Computed values

[r²SCAN+rVV10] Fe3KO6Tl2 (#4): enthalpy of formation = -1.47 eV atom⁻¹
[r²SCAN+rVV10] BeHgO2 (#4): enthalpy of formation = -1.59 eV atom⁻¹
[r2SCAN] Be7Ni8Cr14Sn2O40 (P1): enthalpy of formation = -2.16 eV atom⁻¹
[r2SCAN] Mn7Mo2Ti4 (#166), ISPIN = 1: enthalpy of formation = 0.01 eV atom⁻¹